Computed values

Q: What does r2SCAN+rVV10 give for AgCsTe3U in Cmcm, #63 (at 300 K)?
A: The lattice thermal conductivity within one 100 nm grain (a) is 1.2 W/(m K), the lattice thermal conductivity within one 100 nm grain (b) is 0.43 W/(m K) and the lattice thermal conductivity within one 100 nm grain (c) is 1.3 W/(m K).

Task: estimate the r2SCAN+U result for WO2F in C2/c (at 300 K).
Answer: lattice thermal conductivity within one 100 nm grain (a) 9.7 W/(m K), lattice thermal conductivity within one 100 nm grain (b) 11 W/(m K) and lattice thermal conductivity within one 100 nm grain (c) 11 W/(m K)

Task: estimate the r²SCAN result for CdO4Zn3 in Pmn21, #31 (at 300 K).
Answer: lattice thermal conductivity within one 100 nm grain (a) 6.9 W/(m K), lattice thermal conductivity within one 100 nm grain (b) 5.8 W/(m K) and lattice thermal conductivity within one 100 nm grain (c) 8.3 W/(m K)

Task: estimate the r²SCAN result for NOSe2Tb3 in C2/m, #12 (at 600 K).
Answer: lattice thermal conductivity within one 100 nm grain (a) 1.4 W/(m K), lattice thermal conductivity within one 100 nm grain (b) 2.5 W/(m K) and lattice thermal conductivity within one 100 nm grain (c) 1.2 W/(m K)

Q: What does r²SCAN give for ScRhF6 in R-3 (at 600 K)?
A: The lattice thermal conductivity within one 100 nm grain (a) is 3.2 W/(m K), the lattice thermal conductivity within one 100 nm grain (b) is 3.2 W/(m K) and the lattice thermal conductivity within one 100 nm grain (c) is 4.4 W/(m K).

Q: What does r2SCAN+rVV10 give for AlGeTe in R-3m, #166 (at 300 K)?
A: The lattice thermal conductivity within one 100 nm grain (a) is 12 W/(m K), the lattice thermal conductivity within one 100 nm grain (b) is 12 W/(m K) and the lattice thermal conductivity within one 100 nm grain (c) is 0.82 W/(m K).

Task: estimate the r2SCAN+rVV10 result for BeHgTe2 in Pna21, #33 (at 300 K).
Answer: lattice thermal conductivity within one 100 nm grain (a) 0.64 W/(m K), lattice thermal conductivity within one 100 nm grain (b) 0.82 W/(m K) and lattice thermal conductivity within one 100 nm grain (c) 0.80 W/(m K)

Q: What does r²SCAN give for BeSe in P42/mnm (at 300 K)?
A: The lattice thermal conductivity within one 100 nm grain (a) is 15 W/(m K), the lattice thermal conductivity within one 100 nm grain (b) is 15 W/(m K) and the lattice thermal conductivity within one 100 nm grain (c) is 25 W/(m K).

Q: What does r²SCAN give for CdMg4S5 in P3m1, #156 (at 300 K)?
A: The lattice thermal conductivity within one 100 nm grain (a) is 12 W/(m K), the lattice thermal conductivity within one 100 nm grain (b) is 12 W/(m K) and the lattice thermal conductivity within one 100 nm grain (c) is 1.1 W/(m K).

Q: What does r²SCAN give for As2MgO8Zn2 in P21/c, #14 (at 600 K)?
A: The lattice thermal conductivity within one 100 nm grain (a) is 1.5 W/(m K), the lattice thermal conductivity within one 100 nm grain (b) is 1.1 W/(m K) and the lattice thermal conductivity within one 100 nm grain (c) is 1.2 W/(m K).

Q: What does r²SCAN give for BLi3O8P2 in P-1, #2 (at 300 K)?
A: The lattice thermal conductivity within one 100 nm grain (a) is 2.7 W/(m K), the lattice thermal conductivity within one 100 nm grain (b) is 2.5 W/(m K) and the lattice thermal conductivity within one 100 nm grain (c) is 2.6 W/(m K).

Task: estimate the r²SCAN result for α-AlCl4Cu (at 300 K).
Answer: lattice thermal conductivity within one 100 nm grain (a) 0.43 W/(m K), lattice thermal conductivity within one 100 nm grain (b) 0.43 W/(m K) and lattice thermal conductivity within one 100 nm grain (c) 0.63 W/(m K)